Calculated properties

## cubic Y6Mg2N (space group Fm-3m), biaxial ε_∥ = -2.4%, (001) plane
TASK results
density of states within about 0.2 eV of the Fermi level: 0.544 states/eV per atom

## orthorhombic PdNb5TiTa (space group Immm)
HSE06 hybrid DFT results
density of states within about 0.2 eV of the Fermi level: 0.902 states/eV per atom

## tetragonal CoZrHfSi2 (space group I-4m2)
r2SCAN meta-GGA results
density of states within about 0.2 eV of the Fermi level: 0.528 states/eV per atom
spin polarisation near the Fermi level: 32.36 %
shear modulus (Hill average): 47.35 GPa
Young's modulus (Hill average): 127.9 GPa
elastic constant C11: 192.4 GPa
elastic constant C12: 122.0 GPa

## cubic AlAu4U (space group F-43m)
r2SCAN meta-GGA results
density of states within about 0.2 eV of the Fermi level: 1.273 states/eV per atom
spin polarisation near the Fermi level: 87.72 %
largest spin moment on one atom: 2.721 μB

## trigonal VW2S5Te (space group P3m1)
rVV10 results
density of states within about 0.2 eV of the Fermi level: 0.228 states/eV per atom
spin polarisation near the Fermi level: -65.85 %
shear modulus (Hill average): 32.87 GPa
Young's modulus (Hill average): 82.11 GPa
elastic constant C11: 191.3 GPa
elastic constant C12: 46.17 GPa

## hexagonal NiInCo4 (space group P-6m2)
HSE06 hybrid DFT results
density of states within about 0.2 eV of the Fermi level: 0.286 states/eV per atom
spin polarisation near the Fermi level: -10.97 %
largest spin moment on one atom: 2.278 μB

## orthorhombic Co2Y2Mg3 (space group Cmmm)
r2SCAN+rVV10 results
density of states within about 0.2 eV of the Fermi level: 0.662 states/eV per atom

## tetragonal Bi3Cd4Cs (space group P4/mmm), +2.4% [110] uniaxial strain, lateral dimensions fixed
r2SCAN-L results
density of states within about 0.2 eV of the Fermi level: 0.135 states/eV per atom